Calculated properties

Calculations on olivine lithium magnesium phosphate with r2SCAN meta-GGA yield an RMS atomic displacement (P, a axis, 298 K) of 0.063 Å, an rms displacement of P along the b axis at 298 K of 0.065 Å, an rms vibrational amplitude of phosphorus in the c direction at 298 K of 0.059 Å, an RMS atomic displacement (O, a axis, 298 K) of 0.081 Å, an rms displacement of O along the b axis at 298 K of 0.082 Å and an rms vibrational amplitude of oxygen in the c direction at 298 K of 0.075 Å. Calculations on α-gadolinium molybdate with r2SCAN meta-GGA yield an RMS atomic displacement (O, a axis, 298 K) of 0.106 Å, an rms displacement of O along the b axis at 298 K of 0.107 Å and an rms vibrational amplitude of oxygen in the c direction at 298 K of 0.111 Å.